reaction Ni(tmeda)Cl2* → Ni(tmeda)Cl* + Cl* on Ni/Si-terminated NiSi(111) precovered with 2.6 H per nm², 1.54 nm² cell, tmeda: tetramethylethylenediamine
functional: harmonic transition-state theory on RPBE//rev-vdW-DF2
remark: an adsorbed state may be short-lived; may be too fast, as any rise to the separated fragments isn't counted; may be bound too weakly, as this method favours another spin
log10(k<sub>1</sub>/s⁻¹), forward step, T = 200 °C: 10.8
log10(k<sub>1</sub>/s⁻¹), forward step, T = 300 °C: 11.1
log10(k<sub>1</sub>/s⁻¹), forward step, T = 400 °C: 11.3

In<sub>2</sub>O<sub>3</sub> (amorphous), one He atom, at one cell's bottleneck, in a ring of 3 In and 3 O atoms, centred 1.84 Å from the nearest atom of the undisturbed glass, closest contact He to O 1.99 Å
functional: transition-state theory on r²SCAN+rVV10
remark: not checked against measurements; a learned potential made the glass; bonds of the glass change; uncertain by an order of magnitude or more; a real film may be far more permeable
decimal logarithm of the permeability P (mol m⁻¹ s⁻¹ Pa⁻¹) of that simulation cell in the dilute-gas limit at 25 °C: -46.4
decimal logarithm of the permeability P (mol m⁻¹ s⁻¹ Pa⁻¹) of that simulation cell in the dilute-gas limit at 200 °C: -34.3
decimal logarithm of the permeability P (mol m⁻¹ s⁻¹ Pa⁻¹) of that simulation cell in the dilute-gas limit at 400 °C: -28.2

pristine Mo(110), C atom (bonded to 2 H and 2 C; C-C 1.53 to 1.54 Å) of intact adsorbed BuPO3H2, at a coverage of 0.65/nm²
functional: PBEsol ΔSCF on r²SCAN+rVV10 geometries
remark: its lab check passed, but had no case like this
E<sub>B</sub>(C 1s) (E<sub>F</sub> = 0, calibrated to one experimental line): 285.77 eV

Al<sub>2</sub>O<sub>3</sub> on InGaZn<sub>4</sub>O<sub>7</sub> (both amorphous), O atom (bonded to 1 Ga at 1.84 Å, 2 Zn at 1.95 to 2.05 Å and 1 In at 2.21 Å; 3.0 Å from the defect's centre; 4.1 Å into the amorphous InGaZn4O7 from the interface) at C on O's site with added H (charge 0; spin moment 1 μB; 1.4 Å into the amorphous InGaZn4O7 from the interface) in a stack
functional: HSE06 ΔSCF
remark: atoms' shifts narrowly missed their lab check; one small model of the interface; the mean of any spin-split line; includes a wider rearrangement of the stack; atoms move off their sites
O 1s binding energy shift relative to the average inside the defect-free amorphous InGaZn<sub>4</sub>O<sub>7</sub>: 0.40 eV

amorphous oxide of In and Zn in the atomic ratio 1:5, Zn atom (bonded to 4 O; 3.78 Å from the defect) at an O vacancy (charge +2; the missing O was bonded to 4 Zn; nearest metals Zn at 1.9 Å, Zn at 1.9 Å, Zn at 2.1 Å, Zn at 2.3 Å and Zn at 3.4 Å)
functional: r2SCAN
remark: such values missed their lab check; a learned potential made the glass; includes a lasting rearrangement of the glass
QCC C_Q for Zn-67: 19.9 MHz
asymmetry parameter η of the electric field gradient tensor: 0.68

amorphous In-Ga-Zn oxide (In:Ga:Zn = 1:4:1), Ga atom (neighbours O at 1.87, 1.88 and 1.90 Å; H at 1.59 Å; nearest metal In at 2.97 Å; 1.54 Å from the defect) at an O vacancy holding one H (charge -1; as H on metal; the missing O was bonded to 3 Ga; nearest metals Ga at 1.5 Å, Ga at 2.1 Å, Ga at 2.4 Å, Ga at 3.7 Å and Ga at 3.8 Å)
functional: r2SCAN
remark: such values missed their lab check; a learned potential made the glass; metals trap two of the electrons, and in HSE06 such forms are almost never as stable as charge +1
C_Q(⁷¹Ga): 26.6 MHz
asymmetry parameter η of the electric field gradient tensor: 0.89

amorphous Y2Si2O7, one H2 molecule, at one cell's bottleneck, in a ring of 3 Y, 1 Si and 4 O atoms, centred 1.6 Å from the nearest atom of the undisturbed glass, closest contact H to O 1.75 Å, at the transition state
functional: r²SCAN+rVV10
remark: a learned potential made the glass; a lower path may be missing
net molecular charge (Bader): -0.04 e
separation of the bonded atoms in the molecule: 0.748 angstrom
max. atomic displ. (host atoms): 0.67 angstrom
deformation energy of the glass: 0.66 eV

TaC [Fm-3m, No. 225], free-standing 0.63 nm thick (110) film, at 300 K, for charge transport in the [001] direction in a slab of 4 atomic planes
functional: r2SCAN
remark: not checked against measurements
ballistic electrical conductance per unit transverse length: 5.27 G₀/nm
ballistic conductance normalised to cross-sectional area: 0.647 ×10¹⁵ S/m²
ballistic conductance per area normalized to the bulk value: 0.687
ratio of electrical conductivity to that of the bulk for a common constant relaxation time: 0.345

a bilayer of α-In2Se3-type In2S3 (fourfold side down) on α-In2Se3-type In2S3 (fourfold side up) sliding from AcBbA BcCaB to AcBbA CaAbC stacking, under a vertical pressure of 1 GPa, sites lettered from the bottom, anions in capitals
functional: LDA
remark: not checked against measurements; a layer's own planes slip at some shifts, so it may keep its form only by symmetry
E<sub>DW</sub> (shear wall, FK model): 0.863 eV/nm
Frenkel-Kontorova tensile soliton energy: 1.577 eV/nm
tensile domain wall width (Frenkel-Kontorova model): 4.96 nm

TaN [P-6m2, No. 187], Pd<sub>Ta</sub>
functional: r2SCAN
QTAIM atomic charge q(Pd): 0.00 e
Pd magnetic moment: 0 Bohr magnetons
Ω<sub>rel</sub>: 0.9 Å³
shortest Pd-N interatomic distance: 2.32 angstrom
shortest Pd-Ta interatomic distance: 2.73 angstrom

volume diffusion of H in BCC W
functional: RPBE
remark: the same calculation in r2SCAN missed its lab check
migration barrier of interstitial H: 0.20 eV

the reaction TaI2* → TaI* + I* on Al-terminated Al3Ta(110) precovered with 9.3 C per nm², 1.4 nm² cell
functional: harmonic transition-state theory on r²SCAN+rVV10//rev-vdW-DF2
remark: the same calculation in rev-vdW-DF2 missed its lab check on clean surfaces' barriers; the surface itself rearranges; the layer rearranges into a lower form than its reference; the layer has a lower arrangement that the search missed; counts from the reactant's rearranged layer; the top may be too high, as its layer is in a higher form than the reactant's; the search may have missed a lower arrangement of the layer; may include a further rebuilding of the surface
log10 of the reverse rate constant in s⁻¹ at 300 °C, per site at unit coverages: 2.6

ordered Ga<sub>0.75</sub>Al<sub>0.25</sub>P [P-43m, No. 215], B<sub>P</sub>, atomically ordered alloy, each species in equilibrium with its pure elemental phase
functional: HSE06
remark: not checked against measurements
formation energy (E<sub>F</sub> = E<sub>g</sub>/2): 3.02 eV
most stable charge state with the Fermi level at midgap: -2 e
defect formation energy ΔH<sub>D</sub>,q (q = -1, E<sub>F</sub> = E<sub>V</sub>): 4.52 eV
defect formation energy ΔH<sub>D</sub>,q (q = -2, E<sub>F</sub> = E<sub>V</sub>): 5.31 eV

Al<sub>2</sub>O<sub>3</sub> layer on the (0001) surface of GaN, O atom (bonded to 2 Al at 1.85 to 1.90 Å and 1 Ga at 1.92 Å; 4.5 Å from the defect's centre; 0.8 Å into the amorphous Al2O3 from the interface at the Ga face (0001) of GaN) at an N vacancy (charge +1; 1.5 Å into the GaN from the interface at the Ga face (0001) of GaN) in a stack
functional: PBEsol ΔSCF on HSE06 geometries
remark: atoms' shifts narrowly missed their lab check; one small model of the interface; the glass has partly ordered; includes a wider rearrangement of the stack; atoms move off their sites
O 1s binding energy shift relative to the average inside the defect-free amorphous Al<sub>2</sub>O<sub>3</sub>: -0.87 eV
initial-state component of the O 1s binding-energy shift, referenced to the average peak position inside the pristine a-Al<sub>2</sub>O<sub>3</sub>: -0.12 eV
final-state shift ΔE<sub>FS</sub>(O 1s) vs. the mean line inside a-Al<sub>2</sub>O<sub>3</sub> without the defect: -0.75 eV

amorphous SiOCN with 11% H (modelled as Si40O40N18C10H14), reaction Si-C + H2S → Si-SH + H-C of one molecule with one Si-C bond, at the bond with the lowest transition state found
functional: PBE0-D3(BJ) on r²SCAN+rVV10 geometries
remark: barely checked against measurements; the glass is a bond-switching model; probably about 0.2 eV too low, to judge by coupled cluster on molecules
E<sub>act</sub> with respect to the molecule's most favorable state next to the bond: 1.09 eV

CO adsorbed on α-cristobalite SiO2(101) with 4.9 OCH3 per nm², coverage 0.61 per nm², reacted: C2H3O (with CH3 from the surface, on O)
functional: ωB97M-V//r²SCAN+rVV10
remark: not checked against measurements; other products may be lower
reaction energy for chemisorption from the gas, with reaction at the surface (negative = exothermic): -1.20 eV

monoclinic ZrO<sub>2</sub>, Nb<sub>Zr</sub>-Si<sub>Zr</sub>, charge -1, spin 1, about C1 symmetry, nucleus: Zr with 7 O at 2.07 to 2.26 Å, 3.45 Å from the atom with the most spin
functional: r²SCAN on HSE06 geometries
remark: hardly checked against measurements for such a metal; the isotropic part is numerically unsure by about 3 MHz; the isotropic part lacks core polarization; in a test radical the isotropic part was over 25% off the all-electron value
isotropic ⁹¹Zr HFCC: -3.23 MHz

WN [Pm-3m, No. 221], Be<sub>N</sub>
functional: r2SCAN
QTAIM atomic charge q(Be): 1.74 e
Be magnetic moment: 0 Bohr magnetons
Ω<sub>rel</sub>: 2.3 Å³
shortest Be-N interatomic distance: 1.81 angstrom

Cl in a subsurface interstitial site below the Si-terminated (021) surface of C49-TiSi<sub>2</sub>, axes a < c < b, 1.2 Cl atoms/nm², most stable site 2.37 to 4.73 Å deep
functional: rev-vdW-DF2
remark: the real surface would probably be partly covered by its own adatoms; metastable, as a structure with a displaced host atom lies over 1 eV lower
maximum host-atom displacement Δr<sub>max</sub>: 1.11 angstrom
host deformation energy: 4.53 eV

gaseous WO, name: tungsten monoxide
functional: ωB97M-V//ωB97X-D3(BJ)
remark: includes a large, rough spin-orbit shift; a ground state's spin is unsure
adiabatic electron affinity EA_ad: 0.99 eV

cubic (zinc blende) AlN with 4.17% cation substitution by Si and 4.17% anion substitution by C, zero external stress, random alloy modelled by one Al<sub>46</sub>Si<sub>2</sub>C<sub>2</sub>N<sub>46</sub> SQS
functional: HSE06 on r²SCAN+rVV10 geometries
remark: not checked against measurements
energy referenced to the wurtzite polymorph: 51.2 meV per formula unit

initial complex of NiCl<sub>2</sub> with Zn(C<sub>2</sub>H<sub>5</sub>)<sub>2</sub> on the gas-phase ligand-exchange pathway to Ni(C<sub>2</sub>H<sub>5</sub>)Cl + Zn(C<sub>2</sub>H<sub>5</sub>)Cl, spin triplet
functional: PBE0-D3(BJ)//ωB97X-D3(BJ)
remark: not checked against measurements
enthalpy relative to the separated reactants at 298 K: -32.0 kJ mol⁻¹

Ni_i in amorphous TiSi<sub>2</sub>O<sub>6</sub>, energetically preferred site of each cell, arithmetic mean over cells
functional: r2SCAN
remark: not checked against measurements; a learned potential made the glass
charge-state transition level (2+/1+) referenced to the VBM: 2.10 eV

S diffusion along the Σ13 (320)[001] symmetric tilt grain boundary in fcc Cu
functional: r2SCAN
remark: this method missed its lab check; may depend on the cell's width
change in diffusion activation energy from bulk to boundary (direction of lowest activation energy): -0.63 eV
activation energy in the easiest direction minus the bulk value, plus the segregation energy: -1.51 eV